Crystal, Symmetry, Case, Functional, Remark, Result
(0001) surface of ruthenium with every fcc hollow occupied by one hydrogen atom, -, "Si atom (bonded to 3 O and C) of intact adsorbed (3-aminopropyl)triethoxysilane, surface coverage 0.63 nm⁻²", r²SCAN on r²SCAN+rVV10 geometries, "at best metastable, as a reacted form is lower; the hole is probably overscreened in this small cell", "Si Bader charge (core-hole state, incl. hole charge) 2.94 e; change in adsorbate Bader electron population from the ground state to the core-hole state (overestimates electron transfer) 0.21"
amorphous HfO2 with 6.7 OH per nm², -, "C atom (bonded to 3 H and C; one of 3 alike) of intact adsorbed tBuNH2, coverage 0.84 per nm²", HSE06 ΔSCF on r²SCAN+rVV10 geometries, "not checked against measurements; one small patch, and a learned potential made the glass", core-level C 1s binding-energy shift (relative to C bonded to 3 H and C in gaseous tBuNH2) -0.80 eV
"Al(CH₃)₂Cl* → Al(CH₃)Cl* + CH₃* over NiAl(110) terminated by Al and Ni, iPr-amd precoverage 1.2 nm⁻²", -, "1.64 nm² cell, iPr-amd: N,N'-diisopropylacetamidinate", RPBE//rev-vdW-DF2, "the barrier may be too high, as the path starts above the reactants' lowest state; the saddle has no imaginary mode on a rigid slab; the clean surface's cell may differ in width", "transition-state destabilisation relative to the clean surface, both energies referenced to the gas (positive = less stable) 1.39 eV"
solid Os(C10H14)(acac)2 (C10H14 has SMILES CC1=CCC2C=CCC1C2), -, "P21/c molecular solid, 4 f.u. in each primitive cell, hypothetical packing borrowed from the analogous ruthenium compound", PBE0-D4//rev-vdW-DF2, the same calculation in rev-vdW-DF2 missed its lab check on differences between like compounds, "sublimation energy excluding zero-point and thermal contributions 116.0 kJ/mol; molar enthalpy of sublimation at T = 298 K, taken as the electronic sublimation energy minus 2RT 111.1 kJ/mol; D4 term of the sublimation energy excluding zero-point and thermal effects 134.7 kJ/mol"
the reaction MoO2(acac)2* → MoO2(CH3C(O)CC(CH3)O)(acac)* + H* on Mo(110) precovered with 9.1 O per nm², -, "1.75 nm² cell, acac: acetylacetonate", harmonic transition-state theory on r²SCAN+rVV10//rev-vdW-DF2, "the same calculation in rev-vdW-DF2 missed its lab check on clean surfaces' barriers; the barrier may be too high, as the path starts above the reactants' lowest state; may be too fast, as any rise to the separated fragments isn't counted", "log10 k_fwd (s⁻¹) at 200 °C 0.1; log10 k_fwd (s⁻¹) at 300 °C 2.4; log10 k_fwd (s⁻¹) at 400 °C 4.0; log₁₀ of the reaction probability per gas-surface collision at 300 °C, without blocking by the layer 0.0"
R3m phase of InGaZnO₄ with tin impurities occupying 6.25% of the zinc lattice sites (7.7×10²⁰ per cm³), -, "crystalline, Ga and Zn in distinct layers, ordered neutral dopants, lattice constants fixed at pristine r2SCAN values, SOC neglected", r2SCAN, the same calculation in HSE06 missed its lab check, "calculated electron-induced band gap change in the pristine host (jellium model, equal carrier density) 0.000 eV; upward shift of the absorption onset energy (pristine host, same electron density, uniform neutralising background) 1.447 eV; optical mass m_opt with the donors replaced by host atoms and jellium at the same free-electron count 0.497 m_0; unscreened ħω_p (undoped host, same electron count, jellium background) 2.06 eV"
atom of chlorine bound to the aluminum-terminated (110) face of Al₃Ti already covered with 8.6 carbon atoms per square nanometer, -, surface cell area 1.4 nm², RPBE//rev-vdW-DF2, the same calculation in rev-vdW-DF2 missed its lab check on clean surfaces; the surface itself rearranges; the layer rearranges into a lower form than its reference; may include a further rebuilding of the surface, E_ads (negative if bound) -4.17 eV; change in adsorption energy relative to the clean surface (positive = weaker binding) -0.84 eV
reduced-density amorphous InGaZnO₄ (ρ = 5.24 g cm⁻³), -, metal with a share of the trapped electrons at an O vacancy (charge 0), r2SCAN, such values missed their lab check; a learned potential made the glass; some sites aren't minima in HSE06; some sites include a lasting rearrangement of the glass, "magnitude of the ⁷¹Ga quadrupole coupling constant C_Q, averaged over 26 sites where the metal is Ga 20.3 MHz; minimum magnitude of C_Q(⁷¹Ga) over 26 such Ga sites 9.5 MHz; max abs(C_Q) of ⁷¹Ga for 26 sites with Ga as that atom 36.5 MHz; site-to-site variation (1σ) in the magnitude of the ⁷¹Ga nuclear quadrupole coupling constant C_Q among 26 gallium sites 7.3 MHz"
non-crystalline In–Ga–Zn oxide with [In]:[Ga]:[Zn] = 1:1:2, -, "Ga atom (bonded to 4 O; 3.73 Å from the defect) (the higher in coupling of 2 such) at an O vacancy with one H 4.8 Å away (charge -1; as H on metal; the missing O was bonded to 1 In and 2 Zn; the metals nearest to the vacant site are In at 1.4 Å, Zn at 2.0 Å, Zn at 2.5 Å, Zn at 3.1 Å and Zn at 3.3 Å)", r2SCAN, "such values missed their lab check; a learned potential made the glass; metals trap two of the electrons, and in HSE06 such forms are almost never as stable as charge +1; the sign means little, as η is near 1", ⁷¹Ga C_Q 11.6 MHz; electric-field-gradient (EFG) asymmetry η 0.97
SrTiO₃, #221, "cleavage along the (111) plane, ideal cubic perovskite, cut sharing one atomic plane between the two sides, terminations O and SrO", r²SCAN+rVV10 on r²SCAN geometries, "not checked against measurements; in r2SCAN the structure is unstable, or nearly so, even before it's strained; may depend on the slab's thickness", ideal work of separation to form two surfaces relaxed with (1×1) periodicity 3.81 J/m²
a-InZnO (In:Zn = 2:1), -, "O atom (of a hydroxyl; neighbours In at 2.17 Å (which has 6 O), In at 2.23 Å (6 O); H at 0.986 Å; 0.99 Å from the defect) at interstitial H (charge -1; as a hydroxyl; nearest metals Zn at 2.5 Å, In at 2.6 Å, In at 2.6 Å, Zn at 2.7 Å and In at 2.9 Å)", LAK ΔSCF on r²SCAN geometries, "a learned potential made the glass; it may ionize in a larger cell; metals trap two of the electrons, and in HSE06 such forms are almost never as stable as charge +1; includes a lasting rearrangement of the glass; without the cell's charged background, about 0.2 eV higher per unit of positive charge", ΔEB(O 1s) with respect to the pristine-film O average 1.33 eV
zinc-blende GaP, #216, "Te-on-P substitution adjacent to a P vacancy (Te_P–V_P), charge +1, spin 1/2, about C1 symmetry, nucleus: Ga with 3 P at 2.36 to 2.44 Å and 1 Ga at 2.70 Å, 3.74 Å from the atom with the most spin", r²SCAN on HSE06 geometries, this charge is never the stable one; the isotropic part lacks core polarization; in a test radical the isotropic part was over 25% off the all-electron value, ⁶⁹Ga isotropic hyperfine coupling 247 MHz; anisotropic part (A∥ − a_iso)/2 of the ⁶⁹Ga hyperfine interaction 14.3 MHz
wurtzite AlN, -, "Ir-on-Al substitution (Ir_Al), charge state -1, 3 unpaired electrons, free-carrier scattering neglected, defect concentration 1 × 10²⁰ cm⁻³, T = 300 K, RTA", r²SCAN + T-matrix and Boltzmann transport, this method missed its lab check on dopants that give free carriers; the defect's scattering is probably a little low; leaves out scattering by the defect's spin or reorientation, frequency below which phonons contribute 50% of κL 6.4 THz; phonon MFP Λ at κ_cum/κL = 50% 67 nm
bare β-Ga₂O₃(010), -, "ordered monolayer of the carboxylic acid C5H10O2 (R-COOH → RCOO* + H*, R = butyl, H* on a surface anion), 1.46 molecules/nm², 1 per cell", rev-vdW-DF2, this kind of calculation missed its lab check, "adlayer thickness from the outermost atom of the uncoated surface to that of the adsorbates, disregarding hydrogen 3.5 Å"
amorphous In-Zn oxide (In:Zn = 1:5), -, "O atom (neighbours Zn at 1.97 Å (which has 3 O), Zn at 1.97 Å (4 O), In at 2.21 Å (6 O), Zn at 2.23 Å (5 O); 3.24 Å from the defect) at an O vacancy with one H 2.1 Å away (charge 0; as H on metal; the missing O was bonded to 4 Zn; the metals nearest to the vacant site are Zn at 1.9 Å, Zn at 2.0 Å, Zn at 2.1 Å, Zn at 2.4 Å and Zn at 2.7 Å)", LAK on r²SCAN geometries, not checked against measurements; a learned potential made the glass; it may ionize in a larger cell; this form is never the stable one in HSE06, ¹⁷O isotropic hyperfine coupling constant -35.4 MHz; smallest-magnitude principal value of the ¹⁷O hyperfine tensor -29.1 MHz; ¹⁷O hyperfine coupling Ayy (intermediate-magnitude principal value) -29.3 MHz; ¹⁷O hyperfine coupling Azz (largest-magnitude principal value) -47.7 MHz
near-interface C_O plus H in an a-SiO₂/a-InGaZnO₄ stack, -, 1.7 Å into the a-InGaZnO₄ from interface 1, TASK, one site in one model; a metastable level in HSE06; includes a wider rearrangement of the stack; the same calculation in HSE06 missed its lab check, (+2/+1) charge transition level above the VBM of amorphous InGaZnO₄ 1.69 eV
TiSi, #62, "Y-on-Si substitution (Y_Si), element-rich limits at μi = μi(pure element) or where a vacancy formation energy reaches zero, other compounds neglected", r2SCAN, not checked against measurements, heat of solution of bulk yttrium at the Ti-rich limit 3.14 eV; heat of solution of bulk yttrium at the Si-rich limit 4.75 eV
monolayer of SnS-type SiGeSe₂ whose upper sublayer holds Si and Se and whose lower sublayer holds Ge and Se, -, structural relaxation initialized in a polar state, PBEsol with spin-orbit coupling, not checked against measurements; another form is lower than the polar one, "VBM w.r.t. upper vacuum, at 0.75 ΓX from Γ -4.271 eV; conduction band edge at a fraction 0.81 of the path from Γ to Y with respect to the vacuum level above the slab -3.702 eV"
4H-SiC, #186, "P-on-C substitution adjacent to a Sc-on-Si substitution (P_C–Sc_Si), 4H polytype, charge +1, spin 1/2, on the quasi-cubic site of C and the quasi-cubic site of Si, about Cs symmetry, nucleus: Si with 4 C at 1.84 to 1.94 Å, 1.91 Å from the atom with the most spin", r²SCAN on HSE06 geometries, -, Voronoi atomic spin population ρ 0.002 electrons
amorphous SiO₂ with 4.1 OH groups per square nanometer, -, "reaction O-H* + O-SiH2Me* → (O)2SiHMe* + H2 (later ligand exchange; following O-H* + SiH3Me → O-SiH2Me* + H2; the grafted Si is bonded to one O of the surface), 1.45 nm² surface cell", HSE06-D3(BJ)//r²SCAN+rVV10, not checked against measurements; one patch of a glass that a learned potential made, "overall reaction energy, products separated -0.58 eV; ΔE_rxn (adsorbed products, before desorption) -0.65 eV; E_des of the gaseous product 0.07 eV"
amorphous Si2N2O, -, "reaction Si-O + H2S → Si-SH + H-O of one molecule with one Si-O bond, at one 1.64 Å bond picked as typical, with the attacked Si bonded to 1 O and 3 N, and the leaving O to 2 Si at an angle of 114° to the bond", PBE0-D3(BJ) on r²SCAN+rVV10 geometries, a learned potential made the glass; the attacked bond doesn't fully break, calculated cell bandgap at the Γ point after the reaction 5.04 eV
otherwise clean InAs(110), -, "reaction Ga(CH3)2* → GaCH3* + CH3* (decomposition of an adsorbed fragment; the group's CH3 moves to a surface In atom that is bonded to its site, and its Ga atom bonds to a surface As atom that is two bonds from its site) at two bonded surface atoms (In-CH3 and As-Ga(CH3)2), 1.57 nm² cell", r²SCAN+rVV10, this method missed its lab check on barriers, "ΔE‡ 1.00 eV; Ea,rev 0.42 eV"
Ti₃AlC(001)/m-HfO₂(001)/Ti₃AlC(001) stack, -, added F atom (bonded to 1 Al at 1.90 Å and 4 Ti at 2.13 to 2.17 Å; 4.1 Å into the electrode from the electrode's outer plane) at interstitial F (4.1 Å into the electrode from the electrode's outer plane) in a stack, PBEsol ΔSCF on r²SCAN geometries, atoms' shifts narrowly missed their lab check; one small model of the interface; the stack's own moments are left out, "F 1s BE (vs. EF, calibrated to one measured line) 687.42 eV"
amorphous In-Ga-Zn oxide (In:Ga:Zn = 3:2:1), -, "O atom (neighbours In at 2.07 Å (which has 5 O), In at 2.10 Å (4 O), In at 2.13 Å (5 O)), defect-free, quenched sample 2, 1 eV broadening, energy scale calibrated to ZnO's measured peak", r²SCAN with a full core hole, not checked against measurements; a learned potential made the glass, O K-edge XAS peak cross-section (1st of 2 peaks) 1.29 Mb; oxygen K-edge photoabsorption cross section at peak 2 of 2 0.79 Mb